DFT results

Calculations on the gas-phase fragmentation [MoF$_{2}$(OH)]⁺ → [MoF$_{2}$]⁺ + OH with ωB97M-V//ωB97X-D3(BJ) (remark: not checked against measurements) yield a D(0 K) of 4.41 eV. With r²SCAN, we obtain for an O atom (bonded to 3 Ga; 3.65 Å from the defect) at interstitial H (charge +1; as a hydroxyl; nearest metals Ga at 2.4 Å, Ga at 2.6 Å, In at 2.7 Å, In at 2.8 Å and In at 2.8 Å) in amorphous InGaZnO4 (remark: not checked against measurements; a learned potential made the glass; without the cell's charged background, about 0.2 eV higher per unit of positive charge; with the core hole its sign may differ) an initial-state ΔBE(O 1s) vs. the O mean in the defect-free film of 0.32 eV and a change in the atom's initial-state O 1s binding energy on introducing the defect of 0.28 eV. Calculations on an O atom (bonded to 3 Hf at 2.04 to 2.09 Å; 5.9 Å into the monoclinic HfO2 from the interface) in a stack of monoclinic HfO2(001) on amorphous SiO2 with r2SCAN ΔSCF on HSE06 geometries (remark: atoms' shifts narrowly missed their lab check; one small model of the interface) yield an E$_{B}$(O 1s) − mean E$_{B}$(O 1s, monoclinic HfO$_{2}$ interior) of -0.08 eV. Calculations on the etch step (*O)2SiF2 + HCl(g) + H2O(g) → (*O)SiClF2 + *OH + H2O(g) (HCl breaking the Si-O back bond, with H2O as the proton's relay) on α-quartz SiO$_{2}$(0001) surface with 9.7 geminal OH groups per nm² (cell area 1.44 nm²) with HSE06-D3(BJ)//r2SCAN+rVV10 with a ωB97M-V cluster correction (remark: r2SCAN+rVV10 missed its lab check on barriers; a higher saddle may lie on the way; the saddle covers only a later part of the step) yield an E$_{TS}$ (relative to separated reactants) of 0.65 eV.